Computed values

formula, symmetry, system, theory, remark, Zr–S nearest-neighbour bond length for charge 0 [Å], displacement of Zr from the lattice site in charge state 0 [Å]
Ge4SeS3, #2, "Zr_Ge center, ordered alloy, 2i site coordinated by 2 S and 1 Se, mean distance 2.48 Å", r2SCAN+rVV10, this charge state isn't settled, 2.58, 0.45